Calculated properties

compound	space group	method	remark	E_mix (ref. GaN and InN, both F-43m) [meV/atom]
InGa₃N₄	P-43m	revPBE	doubtful: it includes the strain energy of another functional's geometry	37.44